First-principles data

DFT-r2SCAN predicts that amorphous SiO2/HfO2 with a mixed-oxide dipole layer (75% In, 25% Sr) (remark: a learned potential made the glass) has an added thickness of 2.40 Å and a ΔE per cation vs. crystalline oxide of -0.026 eV.
r2SCAN+rVV10 predicts that Ta5B6(111) (Cmmm) covered by Pt(100) (Fm-3m) has a work per unit area to separate the interface into two free surfaces of 5.06 J/m2, a shortest interatomic distance across the interface of 2.10 Å and a V_CPD of 1.39 eV.
r2SCAN+rVV10 with HSE06 band edges gives Pm-3m TbHg(100) on R3c LiNbO3(11-20) (remark: this method failed a lab check: a barrier's change between two metals on one substrate; 4f levels left out) an electron barrier height of 0.460 eV and a hole barrier height of 4.58 eV.
r2SCAN+rVV10 gives 1L-BiOBr/Au(100) a work per unit area to rigidly separate the interface of 0.415 J/m2, a vertical distance between the monolayer and the surface of 2.98 Å, a WF of the contact of 5.14 eV and a vacuum level shift on adding the 2D layer of -0.521 eV.
r2SCAN+rVV10 predicts that 1L-GaS/Ru(11-20) has a work per unit area to rigidly separate the interface of 1.65 J/m2, a vertical distance between the monolayer and the surface of 2.20 Å, a WF of the contact of 4.45 eV and a vacuum level shift on adding the 2D layer of -0.0179 eV.
r2SCAN+rVV10 gives P-6m2 MoC(10-10) on Fm-3m SnF3(100) a shortest interatomic distance across the interface of 2.38 Å and a dipole-induced potential shift at the interface of -0.366 eV.
r2SCAN+rVV10 with HSE06 band edges gives SmSF(001) (P4/nmm) on top of Si(111) (Fd-3m), fit 3 (remark: 4f levels left out) a VBO (film relative to the substrate) of -2.11 eV and a CBO (film relative to the substrate) of -1.19 eV.
dielectric-dependent PBE0 gives a 4H-SiC channel with an a-Mg2Ta2O7 dielectric (remark: a learned potential made the glass) a computed insulator bandgap Eg of 6.29 eV.
r2SCAN+rVV10 predicts that Ti-terminated Ti2SnC(0001) (211 MAX structure) covered by Tl(0001) has a reversible work per unit area to separate the interface into two free surfaces of 2.35 J/m2, an adhesion energy Wad (capped at twice the metal's surface energy) of 0.938 J/m2, a Young contact angle θY of 0 ° and an interface distance d_int of 2.42 Å.
r2SCAN+rVV10 with HSE06 band edges gives MgAl2Se4(0001) (R-3m) on top of RbLaSe2(0001) (R-3m) a VBO (film relative to the substrate) of -2.06 eV and a CBO (film relative to the substrate) of -2.97 eV.
r2SCAN+rVV10 with HSE06 band edges predicts that Fm-3m HfO2(111) on I41/amd TaBO4(100) has a VBO (film relative to the substrate) of 0.314 eV and a CBO (film relative to the substrate) of 0.452 eV.
r2SCAN+rVV10 gives CaAg(001) (Cmcm) covered by Bi4Se3(0001) (R-3m) a work per unit area to separate the interface into two free surfaces of 1.75 J/m2, a shortest interatomic distance across the interface of 2.65 Å and a V_CPD of 1.88 eV.